Computed values

DD-r2SCANH with spin-orbit coupling gives hexagonal GaS a minimum direct energy gap less the fundamental gap with the dielectric-dependent hybrid DD-r²SCANH of 0.36 eV.